DFT results

| formula | space group | functional | nearest neighbours (Cr–S) [Å] | nearest neighbours (Pd–S) [Å] |
|---|---|---|---|---|
| Cr₃PdS₆ | No. 148 | r2SCAN | 2.36 | 2.46 |